HSE06 run on Ba2ScO3F [P4/nmm], -2.4% uniaxial strain along [001] finished: volume = 17 Å³ per atom
PBEsol run on In2AlGaS4 [I-42m] finished: calculated band gap = 0.0 eV
PBEsol run on Rb2CdF2Br2 [I4/mmm] finished: elastic constant C33 = 32.09 GPa, elastic constant C44 = 4.52 GPa, Poisson's ratio (Hill average) = 0.299, longitudinal speed of sound in a polycrystal = 2.837 km/s, transverse speed of sound in a polycrystal = 1.519 km/s, elastic Debye temperature = 172.5 K
PBEsol run on Cs3RbCu2P2 [Pm], -2.4% biaxial strain in the (100) plane finished: energy relative to the unstrained cell = 1.812 meV/atom, mean in-plane stress, positive in tension = -0.382 GPa